First-principles data

Crystal; Space group; System; Functional; Remark; Result
Re on W's site beside O on Se's site in free-standing monolayer 2H-WSe2; -; -; HSE; such sites, shapes and spins missed their lab check; "shortest Re–O interatomic distance at charge 0 2.06 Å; Bader charge on Re (q = 0) 0.88 e; shortest O–W interatomic distance at charge 0 2.04 Å; Bader charge on O (q = 0) -1.12 e; M_tot (spin only, q = -1) 0.0 μB; shortest Re–O interatomic distance at charge -1 2.06 Å"
hexagonal La2O3; P-3m1; Re on La's site; DD-RSH-CAM; -; "distance between Re and its nearest neighbor O in the +4 charge state 1.84 Å; Δr(Re) from the lattice site, q = +4 0.25 Å; distance between Re and its nearest neighbor O in the +3 charge state 1.72 Å; Δr(Re) from the lattice site, q = +3 0.44 Å; distance between Re and its nearest neighbor O in the +2 charge state 1.83 Å; Δr(Re) from the lattice site, q = +2 0.44 Å"
magnesia (MgO); -; Re_Mg defect; DD-RSH-CAM; -; "distance between Re and its nearest neighbor O in the -1 charge state 2.24 Å; Δr(Re) from the lattice site, q = -1 0.00 Å"
α-aluminium oxide; -; Re_Al defect; DD-RSH-CAM; -; "distance between Re and its nearest neighbor O in the +1 charge state 1.97 Å; Δr(Re) from the lattice site, q = +1 0.03 Å; distance between Re and its nearest neighbor O in the 0 charge state 2.00 Å; Δr(Re) from the lattice site, q = 0 0.03 Å; distance between Re and its nearest neighbor O in the -1 charge state 2.08 Å; Δr(Re) from the lattice site, q = -1 0.09 Å"
ferroelectric orthorhombic hafnium dioxide; -; Re_Hf defect; HSE; -; "distance between Re and its nearest neighbor O in the 0 charge state 1.99 Å; Δr(Re) from the lattice site, q = 0 0.27 Å; distance between Re and its nearest neighbor O in the -1 charge state 2.01 Å; Δr(Re) from the lattice site, q = -1 0.42 Å; distance between Re and its nearest neighbor O in the -2 charge state 2.07 Å; Δr(Re) from the lattice site, q = -2 0.55 Å"